Simulation summary

At the PBEsol+DMFT level, Ni substituting for Zr in ZrS3 (P21/m) (1 in 8) shows a largest lasting moment of a d shell in the paramagnet of 0.062 μB and a largest instantaneous moment of a d shell of 0.989 μB.
According to PBEsol+DMFT, cubic TiF3 has a largest lasting moment of a d shell in the paramagnet of 0.973 μB and a largest instantaneous moment of a d shell of 1.210 μB.
According to PBEsol+DMFT, Cd substituting for Cu (site 2 of 2) in Co7Ag5Cu2 (P3m1) (16.7% Cd) has a largest lasting moment of a d shell in the paramagnet of 1.462 μB and a largest instantaneous moment of a d shell of 1.806 μB.
According to PBEsol+DMFT, a neutral Mg vacancy (site 2 of 4) in Mg7CuO8 (P4/mmm) (64-atom cell) has a largest lasting moment of a d shell in the paramagnet of 0.618 μB and a largest instantaneous moment of a d shell of 0.991 μB.
According to PBEsol+DMFT, a slab cut parallel to the (010) plane of Hf-Co-Zn compound HfCo6Zn5 (t_film ≈ 12 Å, surface ∥ parent {110}_cubic, outermost Zn → Hg) has a largest lasting moment of a d shell in the paramagnet of 0.637 μB, a largest instantaneous moment of a d shell of 1.471 μB and a mass enhancement of the quasiparticles of 1.949.
At the PBEsol+DMFT level, Si substituting for Mn in hexagonal manganese boride MnB2 (P6/mmm, No. 191) (1 out of 8) (remark: not the ground state) shows a largest lasting moment of a d shell in the paramagnet of 1.892 μB and a largest instantaneous moment of a d shell of 2.523 μB.
According to PBEsol+DMFT, Pt substituting for Fe in L21 MnFe2Si (1 out of 16) has a largest lasting moment of a d shell in the paramagnet of 2.863 μB and a largest instantaneous moment of a d shell of 3.161 μB.
At the PBEsol+DMFT level, the cubic Ti-V-Co-Al compound TiVCoAl(110) surface (F-43m, No. 216) (thickness t = 6.3 Å) shows a largest lasting moment of a d shell in the paramagnet of 2.754 μB and a largest instantaneous moment of a d shell of 3.109 μB.
At the PBEsol+DMFT level, orthorhombic cobalt silicide Co3Si (Cmcm, No. 63) shows a largest lasting moment of a d shell in the paramagnet of 0.878 μB, a largest instantaneous moment of a d shell of 1.611 μB and a mass enhancement of the quasiparticles of 2.046.
According to PBEsol+DMFT, Ru substituting for Bi in SrBi2O6 (P-31m) (25% Ru) has a largest lasting moment of a d shell in the paramagnet of 2.253 μB and a largest instantaneous moment of a d shell of 2.607 μB.
According to PBEsol+DMFT, tetragonal Mn-Al compound MnAl3 (P4_2/mnm, No. 136) has a largest lasting moment of a d shell in the paramagnet of 0.836 μB, a largest instantaneous moment of a d shell of 2.014 μB and a mass enhancement of the quasiparticles of 1.944.
According to PBEsol+DMFT, monoclinic cesium titanium telluride CsTiTe2 (C2/c, No. 15) has a largest lasting moment of a d shell in the paramagnet of 0.788 μB and a largest instantaneous moment of a d shell of 1.655 μB.